First-principles data

* Ag₂PtI₆ (P-31m): r²SCAN+rVV10 field gradient Vzz (Ag) 0.98 ×10²¹ V/m², field gradient's asymmetry (Ag) 0.00, field gradient Vzz (I) 73.9 ×10²¹ V/m², field gradient's asymmetry (I) 0.12, quadrupole coupling size (I) 1230 MHz, highest NQR line (I) 368 MHz
* YInWO₆ (P4₂nm): HSE06 computed least direct gap 3.87 eV, computed band gap with spin-orbit coupling 3.84 eV, computed least direct gap with spin-orbit coupling 3.84 eV
* YCoGa (Pnma): r²SCAN Curie Weiss temperature -323 K
* CeB₂O₄Cl (P-1): r²SCAN+U magnetic moment 0.12 μB/atom
* MgCuAg2 (Fm-3m): r²SCAN colour CIELAB (L*) 96, colour CIELAB (a*) -7, colour CIELAB (b*) 30, colour CIELAB (C*) 31
* NaSn(CO3)(PO4) (P21/m): r²SCAN shifted to the HSE06 gap onset of direct absorption at 1 per μm 6.22 eV, computed onset above band gap 0.83 eV, onset of direct absorption at 10 per μm 7.28 eV, direct absorption at 589 nm 0.00 per μm, efficiency of an ideal solar cell 0.5 μm thick by direct absorption 0.0 %
* Rb₂PaPuO₆ (P4/mmm): r²SCAN+U sizes of spin moments (with spin-orbit coupling, Pu) 2.62 μB
* TlH₃F₄ (R-3c): r²SCAN shifted to the HSE06 gap refractive index at long wavelengths 1.53, electronic permittivity 2.35, refractive index at 589 nm 1.55, birefringence at long wavelengths 0.020, birefringence at 589 nm 0.018, Abbe number 43
* ZnInAlS₄ (I-4): r²SCAN+SOC valence split off energy 0.064 eV, valence spin splitting 0.00 meV, conduction spin splitting 0.00 meV
* DyNiIn (P-62m): r²SCAN states at the Fermi level 0.91 per eV per atom
* Cu₆CoO₈ (Fm-3m): r²SCAN+U magnetic moment 0.00 μB/atom
* RbSrErBr₆ (P-31c): r²SCAN+rVV10 shifted to the HSE06 gap (remark: 4f levels left out) onset of direct absorption at 1 per μm 6.00 eV, computed onset above band gap 0.02 eV, onset of direct absorption at 10 per μm 6.06 eV, direct absorption at 589 nm 0.00 per μm, efficiency of an ideal solar cell 0.5 μm thick by direct absorption 0.0 %
* Zn₃Al₄ (P6/mmm): r²SCAN states at the Fermi level per eV per atom of its element (Zn 3d) 0.015, states at the Fermi level per eV per atom of its element (Al 3p) 0.28
* CaCu5Si2 (Immm): r²SCAN electrons per atom (filled shells, Cu 3d) 9.7, band centre from the Fermi level (filled shells, Cu 3d) -3.36 eV, electrons per atom (filled shells, Si 3p) 3.6, band centre from the Fermi level (filled shells, Si 3p) -3.41 eV
* KCu₂TeCl₈ (P-1): r²SCAN+U+rVV10 quadrupole coupling size (Cu) 35.9 MHz, highest NQR line (Cu) 18.4 MHz, field gradient Vzz (Te) -9.84 ×10²¹ V/m², field gradient's asymmetry (Te) 0.51
* Mg₂Au₃ (I4/mmm): r²SCAN field gradient Vzz (Mg) 0.23 ×10²¹ V/m², field gradient's asymmetry (Mg) 0.00, quadrupole coupling size (Mg) 1.12 MHz, highest NQR line (Mg) 0.337 MHz